Simulation summary

orthorhombic Ru5Zn2Te12 (No. 31), gap: HSE06, wavelength: 365, period: 100, width: 30, height: 100 by r2SCAN+rVV10 with the gap of HSE06, with independent particles => thin-film refractive index (n) at λ = 365 nm 4.13, 365 nm k value of the film 2.34